{"formula": "bare Co(0001)", "case": "surface Co atom (bonded to 9 Co, and to As of the adsorbate; 0.1 Å above the adsorbate-free surface's top heavy atom) beside intact adsorbed AsH3, coverage 1.19 per nm²", "xc": "PBEsol ΔSCF on r²SCAN+rVV10 geometries", "remark": "its lab check passed, but had no case like this; at best metastable, as a reacted form is lower; about the mean of a spin-split line", "ΔBE(Co 2p3/2) vs. the substrate peak [eV]": -0.06}